DFT results

Task: estimate the CHGNet 0.3.0 (machine-learned potential) result for FeSi-type RuSi (P2₁3) (+3% [001] uniaxial strain).
Answer: minimum optical phonon frequency ω_min at the Γ point (imaginary modes negative) 74.94 cm-1